Calculated properties

r2SCAN+rVV10 run on Rb2S2 (P-62m) finished: net spin moment = 0.00 μB/atom
HSE run on SrCuP (P63/mmc) finished: net spin moment = 0.00 μB/atom
GGA-PBE run on Li₃Sc₂Al₂B₂ (P-6m2) finished: net spin moment = 0.00 μB/atom
r²SCAN run on Li₂OsNbO₆ (R-3) finished: net spin moment = 0.00 μB/atom
GGA-PBE run on TiNbSi (P-62m) finished: net spin moment = 0.00 μB/atom
r²SCAN run on CsOH·4H₂O (P1) finished: net spin moment = 0.00 μB/atom
r²SCAN run on CaIn₂SnSb₄ (I-4) finished: net spin moment = 0.00 μB/atom
r2SCAN+rVV10 run on AgHg₂AsS₄ (Cm) finished: net spin moment = 0.00 μB/atom